Simulation summary

RaCaFe₄O₇ in Cc
functional: the RPA on the spins' coupling (on r2SCAN+U's orbitals)
FM stabilisation energy in the random-phase approximation (RPA): -141 meV per magnetic atom

CaCo₄(TeO₃)₄Br₂ in C2/c
functional: the RPA on the spins' coupling (on r2SCAN+U's orbitals)
remark: too small to rank the orders
FM stabilisation energy in the random-phase approximation (RPA): -3 meV per magnetic atom

RbLiFe₂Si₄O₁₂ in C2
functional: the RPA on the spins' coupling (on r2SCAN+U's orbitals)
FM stabilisation energy in the random-phase approximation (RPA): -10 meV per magnetic atom

Mg₃Ni₃MnO₈ in C2/m
functional: the RPA on the spins' coupling (on r2SCAN+U's orbitals)
FM stabilisation energy in the random-phase approximation (RPA): -65 meV per magnetic atom

olivine FePO4 in Pnma
functional: the RPA on the spins' coupling (on r2SCAN+U's orbitals)
FM stabilisation energy in the random-phase approximation (RPA): -47 meV per magnetic atom
RPA superexchange coupling across one anion: -11.7 meV

monoclinic nickel tungstate
functional: the RPA on the spins' coupling (on r2SCAN+U's orbitals)
FM stabilisation energy in the random-phase approximation (RPA): -7 meV per magnetic atom

Mn3Si2Se6 in P-31c
functional: the RPA on the spins' coupling (on r2SCAN+U's orbitals)
FM stabilisation energy in the random-phase approximation (RPA): -31 meV per magnetic atom

Na₂CrF₄ in P2₁/c
functional: the RPA on the spins' coupling (on r2SCAN+U's orbitals)
remark: too small to rank the orders
FM stabilisation energy in the random-phase approximation (RPA): 0.0 meV per magnetic atom

Li₄V₃OF₁₁ in P1
functional: the RPA on the spins' coupling (on r2SCAN+U's orbitals)
remark: too small to rank the orders
FM stabilisation energy in the random-phase approximation (RPA): -2 meV per magnetic atom

CsGdS₄ in P4/nbm
functional: the RPA on the spins' coupling (on r2SCAN+U's orbitals)
remark: too small to rank the orders
FM stabilisation energy in the random-phase approximation (RPA): 0.0 meV per magnetic atom

LiFeGeO₄ in R3
functional: the RPA on the spins' coupling (on r2SCAN+U's orbitals)
remark: too small to rank the orders
FM stabilisation energy in the random-phase approximation (RPA): -4 meV per magnetic atom

CuHfF₆ in C2/m
functional: the RPA on the spins' coupling (on r2SCAN+U's orbitals)
remark: too small to rank the orders
FM stabilisation energy in the random-phase approximation (RPA): 1 meV per magnetic atom

Bi₄MnFe₃O₁₂ in P1
functional: the RPA on the spins' coupling (on r2SCAN+U's orbitals)
FM stabilisation energy in the random-phase approximation (RPA): -140 meV per magnetic atom

Co3(AsO4)2·8H2O in C2/m
functional: the RPA on the spins' coupling (on r2SCAN+U's orbitals)
remark: too small to rank the orders
FM stabilisation energy in the random-phase approximation (RPA): -1 meV per magnetic atom

CaV₂(PO₄)₂ in C2/c
functional: the RPA on the spins' coupling (on r2SCAN+U's orbitals)
FM stabilisation energy in the random-phase approximation (RPA): -25 meV per magnetic atom

Ca₅VO₆ in C2/m
functional: the RPA on the spins' coupling (on r2SCAN+U's orbitals)
FM stabilisation energy in the random-phase approximation (RPA): -39 meV per magnetic atom

BiMnO(AsO₄) in P-1
functional: the RPA on the spins' coupling (on r2SCAN+U's orbitals)
remark: too small to rank the orders
FM stabilisation energy in the random-phase approximation (RPA): -2 meV per magnetic atom

vanadium dioxide in C2
functional: the RPA on the spins' coupling (on r2SCAN+U's orbitals)
remark: too small to rank the orders
FM stabilisation energy in the random-phase approximation (RPA): 2 meV per magnetic atom

nickel tellurite in Pnma
functional: the RPA on the spins' coupling (on r2SCAN+U's orbitals)
FM stabilisation energy in the random-phase approximation (RPA): -23 meV per magnetic atom

MgMnTe2 in P-4m2, u: 2.0
functional: the RPA on the spins' coupling (on r2SCAN+U's orbitals)
FM stabilisation energy in the random-phase approximation (RPA): -27 meV per magnetic atom
RPA superexchange coupling across one anion: -6.7 meV

K₂NiO₂ in I4/mmm
functional: the RPA on the spins' coupling (on r2SCAN+U's orbitals)
FM stabilisation energy in the random-phase approximation (RPA): -7 meV per magnetic atom

HfVO₄ in P2/c
functional: the RPA on the spins' coupling (on r2SCAN+U's orbitals)
remark: too small to rank the orders
FM stabilisation energy in the random-phase approximation (RPA): -1 meV per magnetic atom

inverse spinel NiFe2O4 in Imma
functional: the RPA on the spins' coupling (on r2SCAN+U's orbitals)
FM stabilisation energy in the random-phase approximation (RPA): -204 meV per magnetic atom

ZnCrO(AsO4) in C2/c
functional: the RPA on the spins' coupling (on r2SCAN+U's orbitals)
FM stabilisation energy in the random-phase approximation (RPA): -17 meV per magnetic atom
RPA superexchange coupling across one anion: -8.6 meV